DFT results

Se on O's site in monoclinic HfO2 in P21/c (on the O site with 4 Hf neighbours at a mean 2.20 Å, net spin 0 μB at charge +6 and 1 μB at charge +5, in a metastable form at charge +6) was studied in r2SCAN (remark: it has rearranged away from the named sites; one charge is never the lowest (negative U); an unsure charge correction; one vibration describes it poorly; one charge would lose its carrier to a band; such values missed their lab check), where its effective harmonic phonon energy of the q = +6 potential energy curve in the +6/+5 configuration coordinate diagram equals 20 meV, its HR factor, q = +5, starting at the q = +6 geometry equals 150, its effective harmonic phonon energy of the q = +5 potential energy curve in the +6/+5 configuration coordinate diagram equals 19 meV and its PL FWHM (0 K, electron capture, initial charge +6) equals 0.57 eV.